Computed values

We ran vdW-DF-cx on Cu3SbSe4 [P-43m] and found that its D(E) averaged from about 0.4 eV below to about 0.4 eV above EF is 0.437 states/eV per atom.

When Pd incorporated on the Ni sublattice (PdNi) (site 1 of 4) in tetragonal Ni11CoFe4 [P4/mmm, tetragonal] (9.09% Pd doping) is calculated with GGA-PBEsol, the D(E) averaged from about 0.4 eV below to about 0.4 eV above EF is 0.851 states/eV per atom, the near-EF spin polarization is -57.03 %, the net spin magnetization integrated over the cell is 19.62 Bohr magnetons and the maximum local spin moment is 2.933 Bohr magnetons.

We ran HSE06 on Ga incorporated on the Zn sublattice (GaZn) (6-fold site) in hexagonal Zn2Ca [P63/mmc, hexagonal] (substituted fraction x = 1/24) and found that its D(E) averaged from about 0.4 eV below to about 0.4 eV above EF is 0.368 states/eV per atom.

When As incorporated on the Sb sublattice (AsSb) in rhombohedral ordered In0.5Al0.5P0.75Sb0.25 [R3m, rhombohedral] (substituted fraction x = 1/4) is calculated with r²SCAN, the D(E) averaged from about 0.4 eV below to about 0.4 eV above EF is 0.037 states/eV per atom.